Compound & Symmetry & Case & Functional & Remark & Result & expt. \\
\hline
monoclinic CsTi$_9$N$_{12}$ & C2/m & - & r2SCAN+rVV10 & - & theoretical density 4.22 g/cc; signed distance to the hull of all other phases (positive above) 77 meV atom⁻¹; cohesive energy per atom 6.32 eV per atom; density of states at the Fermi energy 0.27 per eV per atom & - \\
cubic Ce$_3$Ni$_3$Sb$_4$(110) surface & I$\bar{4}$3d & - & r2SCAN & - & r2SCAN molecular adsorption energy of NH$_3$ -1.05 eV & - \\
Ac2MgSiO6 & Fm-3m & - & r2SCAN & - & formation enthalpy -3.4 eV per atom & - \\
orthorhombic BaIn$_2$Te$_4$ & Cccm & carriers: holes & HSE06 & - & smallest eigenvalue of the HSE06 hole effective mass tensor 0.22 m_0; largest principal hole effective mass (HSE06) 1.48 m_0; assured HSE06 hole DOS effective mass 0.52 m_0; valence band complexity factor N$_v$*K* from HSE06 1.3; assured p-type complexity factor at the HSE06 level 1.3; HSE06 minimum direct VB1–VB2 splitting near the VBM 0.16 eV & - \\
moganite (silicon(IV) oxide) & C2/c & - & r2SCAN & - & formation enthalpy -3.0 eV per atom & SiO2 (α-quartz): formation enthalpy -910.7 kJ/mol (298 K, assessed for consistency with phase equilibria) \\
Rb2K5Li5Ba5Zn6GeF36 & Cm & - & r2SCAN & - & magnetization M 0.0 μ_B/atom & - \\
hexagonal AgAu$_6$Sc$_7$O$_{14}$ & P6$_3$/m & - & HSE06 & - & theoretical band gap E$_g$ 3.1 eV & - \\
orthorhombic Be$_2$TeSe & Pna2$_1$ & - & r2SCAN & - & magnetization M 0.0 μ_B/atom & - \\
tetragonal Al$_2$SiS & I$\bar{4}$2d & - & HSE06 & - & theoretical E$_g$^dir 2.14 eV & - \\
monoclinic HoNi2B2(110) surface & C2/c & spin polarisation off & r2SCAN & - & work function 2.8 eV & - \\
trigonal Er$_6$MgGe$_2$S$_{14}$ & P3 & - & r2SCAN & - & shear modulus 35 GPa; Young's modulus E 90 GPa & - \\
tetragonal RbIn$_{31}$(201) surface & I4/mmm & - & r2SCAN & - & work function 3.7 eV & - \\
orthorhombic NaPd$_2$PtGeSi & Imm2 & - & r2SCAN & - & magnetization M 0.0 μ_B/atom & - \\
orthorhombic Sc$_5$As$_2$ & Cmcm & - & r2SCAN & - & bulk modulus K 81 GPa & - \\
cubic CaCdO$_2$(100) surface & Fd$\bar{3}$m & - & r2SCAN & - & E$_{vac}$ − E$_{VBM}$ 4.6 eV & - \\
Sc3ZrC3 & I4132 & - & r2SCAN & - & cell volume per atom 15 Å³ per atom & - \\
orthorhombic Y$_2$NiS & Cmcm & - & r2SCAN & - & cell volume per atom 21 Å³ per atom & - \\
MgCdTeS & I4/mmm & - & r2SCAN & - & shear modulus 14 GPa; Young's modulus E 35 GPa & - \\
monoclinic Cu$_2$HfI$_6$ & P2$_1$/c & - & r2SCAN+D4 & - & theoretical density 5.50 g/cc & - \\
NiPt2PbSb2 & P63/mmc & - & r2SCAN & - & cell volume per atom 20 Å³ per atom & - \\
rhombohedral Pt$_2$Bi$_3$Br$_2$(0001) surface & R$\bar{3}$m & - & RPBE & - & CO adsorption energy (RPBE) -0.01 eV & - \\
monoclinic ZnBe$_4$O$_5$ & P2$_1$ & - & HSE06 & - & theoretical band gap E$_g$ 6.8 eV & - \\
trigonal Li$_2$Ag$_6$Ru$_3$IrO$_{12}$ & P312 & - & r2SCAN & - & theoretical density 7.58 g/cc; cohesive energy per atom 4.27 eV per atom; density of states at the Fermi energy 0.14 per eV per atom & - \\
hexagonal Hf$_5$Tl$_2$B$_8$ & P$\bar{6}$m2 & - & r2SCAN & - & shear modulus 102 GPa; Young's modulus E 254 GPa & - \\
orthorhombic Ti$_3$Ir$_2$O$_{10}$ & Pmma & - & r2SCAN & - & formation enthalpy -2.3 eV per atom & - \\
Ba10Ru2O13 & Cmmm & - & r2SCAN & - & cell volume per atom 19 Å³ per atom & - \\
Ba2AlTaO6 & Fm-3m & - & r2SCAN+rVV10 & - & theoretical density 7.65 g/cc; signed distance to the hull of all other phases (positive above) -25 meV atom⁻¹; cohesive energy per atom 6.74 eV per atom & - \\
trigonal Cu$_2$SeS & P$\bar{3}$m1 & - & r2SCAN & - & cell volume per atom 19 Å³ per atom & - \\
monoclinic Mn$_2$Co$_2$GaAl$_3$ & C2/m & - & r2SCAN & - & formation enthalpy -0.3 eV per atom & - \\
tetragonal YZrSiAsS$_2$ & P4/nmm & - & r2SCAN & - & magnetization M 0.0 μ_B/atom & - \\
Hf3Zr2N4 & C2/m & (101) surface & r2SCAN & - & specific surface energy 1.6 J m-2 & - \\
phenacite-type zinc orthogermanate(21$\bar{3}$1) surface & - & against: CdTe & HSE06, as a correction to r2SCAN+rVV10 & about 0.3 eV more on a face of like energy & E$_{vac}$ − E$_{VBM}$ (HSE06) 8.28 eV; HSE06 electron affinity 4.21 eV & - \\